DFT results

BeO₄Te (space group I4̄), B_Be defect, 1 in 5
functional: r2SCAN
cell parameter a: 4.874 Å
c-axis lattice parameter: 7.278 Å
mean distance between the dopant and its 4 nearest neighbours: 1.477 Å
ΔV_atom/V_atom: -2.658 %

CuPt-ordered In₀.₅Al₀.₅P (space group R3m), (112̄0) surface plane, 8.0 Å film
functional: LDA
remark: doubtful: it includes the strain energy of another functional's geometry
surface energy: 0.88 J m⁻²

S₂W (space group P6₃/mmc), 2D sheet, 4 layers
functional: PBE
conduction-band effective mass: 0.55 m_0

alpha-BeBr₂
functional: PBE+D3(BJ)
average electronic part of the relative permittivity: 3.102
isotropically averaged refractive index n(λ → ∞): 1.761